DFT results

Crystal	Symmetry	Method	Mean electron mass [m_e]
tetragonal Ra2SrHf2O7	I4/mmm, No. 139	rev-vdW-DF2	0.64